DFT results

Compound, Symmetry, System, Functional, Result
MoRu5, P-6m2, "Co substituting for Ru (site 3 of 3), 5% Co", LDA, a 2.684 Å; c-axis lattice parameter 12.78 Å; mean dopant-site bond length (CN = 12) 2.623 Å; ΔV_atom/V_atom -0.887 %
rhombohedral C2 Si1 Ta1(11-20) slab, R3m, 8.0 Å film, PBEsol, E_vac − EF 4.18 eV